{"formula": "Cu2S2Se2SiZn", "sg": "Fmm2, #42", "case": "at 6 GPa", "xc": "LDA", "lowest optical phonon frequency at Γ (imaginary shown as negative) [cm⁻¹]": 62.91}
{"formula": "CrB-type BV", "case": "+2.4% biaxial strain parallel to (100), zero out-of-plane strain", "xc": "PET-OMAD-S (machine-learned potential)", "lowest optical phonon frequency at Γ (imaginary shown as negative) [cm⁻¹]": 263.3}
{"formula": "Ti5Al2", "sg": "C2/m", "case": "at 6 GPa", "xc": "HSE06", "lowest optical phonon frequency at Γ (imaginary shown as negative) [cm⁻¹]": 175.6}
{"formula": "Ag2AlSbTe4", "sg": "I-4, #82", "xc": "PBEsol", "lowest optical phonon frequency at Γ (imaginary shown as negative) [cm⁻¹]": 22.25}
{"formula": "Cu2HgPbSe4", "sg": "I-42m, #121", "xc": "r²SCAN", "lowest optical phonon frequency at Γ (imaginary shown as negative) [cm⁻¹]": 37.49}
{"formula": "O7Sr2Ta2", "sg": "Cmcm, #63", "case": "at 15 GPa", "xc": "PBEsol", "lowest optical phonon frequency at Γ (imaginary shown as negative) [cm⁻¹]": -111.8, "mean electronic dielectric constant ε_∞": 4.673, "orientationally averaged refractive index in the long-wavelength limit": 2.162}
{"formula": "CoIrNbRu", "sg": "Pmmm, #47", "case": "at 1.5 GPa", "xc": "HISS", "lowest optical phonon frequency at Γ (imaginary shown as negative) [cm⁻¹]": 162.8}
{"formula": "Ni2O6SbSc", "sg": "R3, #146", "xc": "PET-OMat-S (machine-learned potential)", "remark": "not the ground state", "lowest optical phonon frequency at Γ (imaginary shown as negative) [cm⁻¹]": 166.5}
{"formula": "PbSnTe3Tl2", "sg": "Cm, #8", "xc": "PBEsol", "lowest optical phonon frequency at Γ (imaginary shown as negative) [cm⁻¹]": 29.53}
{"formula": "HfSe3", "sg": "P21/m, #11", "case": "+2.25% shear deformation between [100] and [010]", "xc": "rVV10", "lowest optical phonon frequency at Γ (imaginary shown as negative) [cm⁻¹]": 42.99}
{"formula": "BNi6Sn2", "sg": "Fm-3m, #225", "xc": "HSE12", "lowest optical phonon frequency at Γ (imaginary shown as negative) [cm⁻¹]": 98.45}
{"formula": "AlB2Mn2 MAB phase", "case": "+1% equibiaxial strain in (001)", "xc": "MACE-MPA-0 (machine-learned potential)", "lowest optical phonon frequency at Γ (imaginary shown as negative) [cm⁻¹]": 185.2}
{"formula": "BiFrN2", "sg": "Fd-3m, #227", "xc": "PBEsol", "lowest optical phonon frequency at Γ (imaginary shown as negative) [cm⁻¹]": -234.4}
{"formula": "CoNiIr4", "sg": "P4/mmm", "xc": "PBEsol", "lowest optical phonon frequency at Γ (imaginary shown as negative) [cm⁻¹]": 75.47}
{"formula": "B2V", "sg": "R-3m, #166", "case": "uniaxially strained by +1.6% along [0001]", "xc": "PBEsol", "lowest optical phonon frequency at Γ (imaginary shown as negative) [cm⁻¹]": 278.7}
{"formula": "Rb2HgF5", "sg": "P4/mmm", "xc": "PBEsol", "lowest optical phonon frequency at Γ (imaginary shown as negative) [cm⁻¹]": 11.51}
{"formula": "AgAs2In3S2", "sg": "P-4m2, #115", "xc": "LDA", "lowest optical phonon frequency at Γ (imaginary shown as negative) [cm⁻¹]": 34.75}
{"formula": "Al2GaN2P", "sg": "Cm, #8", "case": "+2.4% equibiaxial strain in (100)", "xc": "PBEsol", "lowest optical phonon frequency at Γ (imaginary shown as negative) [cm⁻¹]": 150.9, "mean κ_lat (T = 300 K) [W m-1 K-1]": 35.24, "mean phonon thermal conductivity κ_ph at 300 K, excluding phonon-isotope scattering [W m-1 K-1]": 36.15}
{"formula": "In2MnS2Se2", "sg": "P1, #1", "xc": "HSE06", "lowest optical phonon frequency at Γ (imaginary shown as negative) [cm⁻¹]": 71.72}
{"formula": "ordered In0.125Ga0.375Al0.5Sb", "sg": "R3m, #160", "xc": "PBEsol", "lowest optical phonon frequency at Γ (imaginary shown as negative) [cm⁻¹]": 22.61}
{"formula": "Ta2NbIr", "sg": "P42/mmc", "xc": "PBEsol", "lowest optical phonon frequency at Γ (imaginary shown as negative) [cm⁻¹]": 94.20, "phonon resistivity ρ_ph perpendicular to c at T = 300 K [μΩ-cm]": 28.95, "phonon contribution to the c-axis resistivity at 300 K [μΩ-cm]": 27.27, "λ_e-ph": 0.380, "electronic mean free path at T = 300 K [nm]": 5.896}
{"formula": "ordered Hg0.2Zn0.8S0.6Te0.4", "sg": "Imm2, #44", "xc": "PBEsol", "lowest optical phonon frequency at Γ (imaginary shown as negative) [cm⁻¹]": 20.28}
{"formula": "ordered Pd3In1.5Ga0.5Ti", "sg": "Cmmm, #65", "xc": "r²SCAN", "lowest optical phonon frequency at Γ (imaginary shown as negative) [cm⁻¹]": 41.59}
{"formula": "Cu2Ga3La", "sg": "P6/mmm, #191", "case": "+1.6% equibiaxial strain in (10-10)", "xc": "r²SCAN", "lowest optical phonon frequency at Γ (imaginary shown as negative) [cm⁻¹]": 84.85}